{"compound": "Al₂AsN", "space_group": "Cm", "system": "(010) in-plane biaxial strain of -0.5%", "method": "revTPSS", "average DOS within approximately ±0.2 eV of the Fermi level [states/eV per atom]": 0.026}
{"compound": "tantalum pentoxide", "space_group": "I4/mmm", "method": "LDA", "remark": "doubtful: it includes the strain energy of another functional's geometry", "relative energy vs. the C2/c polymorph [meV/atom]": 207.6}
{"compound": "ordered In₀.₅Ga₀.₅Se", "space_group": "Pm", "method": "PBE+D3(BJ)", "formation energy [eV per atom]": -0.51}
{"compound": "cubic PbTiO3", "space_group": "Pm-3m", "system": "started as Pm-3m", "method": "SCAN", "computed smallest direct gap [eV]": 2.028}
{"compound": "Li₂InSn", "space_group": "P6₃/mmc", "system": "pressure: 2 GPa", "method": "r2SCAN", "average DOS within approximately ±0.2 eV of the Fermi level [states/eV per atom]": 0.522}
{"compound": "RuIr2NbO8", "space_group": "Cmm2", "system": "+1.6% uniaxial strain along [001]", "method": "PBE", "a [Å]": 6.469, "b-axis length [Å]": 6.578, "lattice parameter c [Å]": 6.326, "calculated density [g/cm³]": 8.715, "mean NN distance [Å]": 1.996, "smallest first-neighbour distance of ruthenium [Å]": 1.987}
{"compound": "HfSi3O8", "space_group": "C2", "method": "PBE", "formation energy [eV per atom]": -2.76}
{"compound": "Ba2TiTaO6", "space_group": "P4/mmm", "system": "+1% biaxial strain in the (100) plane", "method": "PBE", "atomic volume [Å^3/atom]": 13.7}
{"compound": "SrZn₂Ge₂", "space_group": "I4/mmm", "method": "PBEsol", "atomic volume [Å^3/atom]": 19.9}
{"compound": "3C-silicon carbide", "space_group": "F-43m", "method": "PET-OMAD-S (machine-learned potential)", "remark": "doubtful: it includes the strain energy of another functional's geometry", "relative energy vs. the Pmm2 polymorph [meV/atom]": -1046}
{"compound": "Rb₂TaNbO₆", "space_group": "P4/mmm", "system": "[110]–[001] shear strain: +1.8%", "method": "PBE", "mean NN distance [Å]": 2.198, "smallest first-neighbour distance of rubidium [Å]": 2.853, "distance from rubidium to the furthest atom in its first coordination sphere [Å]": 2.902}
{"compound": "Ga₂AlAs₃", "space_group": "I-4m2", "system": "+3% strain applied along the [110] axis", "method": "HSE06@PBE", "computed smallest direct gap [eV]": 1.128}